First-principles data

Crystal	Symmetry	Case	Theory	Calculated maximum gap around the Fermi energy [eV]	Calculated gap between the highest occupied and lowest unoccupied levels [eV]
CaAgTaS4	Cmcm	-	HSE06	2.787	2.787
InGa6As7	#119	Sb-for-As substitution (site 4 of 4), 1 out of 35	HSE06	1.022	1.022